We ran r2SCAN on ErS2 (P21/c) and found that its bulk over shear modulus is 1.77, its longitudinal sound speed is 4.91 km/s, its transverse sound speed is 2.78 km/s, its mean sound speed is 3.10 km/s, its Debye temperature is 342 K and its minimum lattice thermal conductivity is 0.80 W/(m K).
We ran r2SCAN+rVV10 on DyEr₂In₃Te₆ (C2/m) and found that its nearest neighbours (Er–Te) is 3.05 Å, its nearest neighbours (Dy–Te) is 3.07 Å and its nearest neighbours (In–Te) is 3.36 Å.